First-principles data

1. In17ZrSe27 (P1, no. 1): r2SCAN+rVV10 crystallographic density D_x 5.93 g/cm³, energy relative to competing phases 21 meV per atom, atomization energy per atom 3.47 eV/atom, Fermi-level density of states 0.12 per eV per atom
2. ordered In0.5GaAl0.5O3 (Pna21, no. 33): DFT (r2SCAN) B_0 181 GPa
3. Y8MnNi8Bi7 (F-43m): DFT (r2SCAN) magnetic moment 0.0 Bohr magnetons per atom
4. barium calcium tungstate (I4/m, no. 87): r2SCAN+U, scaled to measurement r2SCAN+U-derived photon energy of Mn(II) emission 1.95 eV
5. NdPS (Pnma, no. 62): r2SCAN+rVV10 crystallographic density D_x 5.26 g/cm³, energy relative to competing phases -72 meV per atom
6. ScV2O6 (Cm, no. 8): r2SCAN+U B_0 47 GPa
7. Ba3ZrNb2O9 (P-3m1): hybrid DFT (HSE06) crystallographic density D_x 6.60 g/cm³, energy relative to competing phases 19 meV per atom
8. Ga24Al7SbN32 (P1, no. 1): r2SCANh magnetic moment 0.0 Bohr magnetons per atom
9. chromium gallium carbide (P63/mmc, no. 194), (10-10) surface plane: RPBE RPBE molecular adsorption energy of N2 -0.37 eV
10. In3Sn (C2/m, no. 12): RPBE (remark: on (001)) double-layer capacitance (RPBE) 20.3 μF/cm², RPBE potential of zero charge U_PZC -1.08 V
11. niobium tetrafluoride (I4/mmm, no. 139): r2SCAN+rVV10 largest local moment 0.41 Bohr magnetons, saturation magnetization 0.00 T, min(E_non-FM) − E_FM -96 meV per magnetic atom
12. chalcopyrite CuInS2 (I-42d): hybrid DFT (HSE06) calculated bandgap energy 1.2 eV [expt.: band gap = 1.5 eV (chalcopyrite, 298 K)]